Compound	Theory	Total magnetic moment per atom [μB/atom]
skutterudite iron triantimonide	r2SCAN	0.00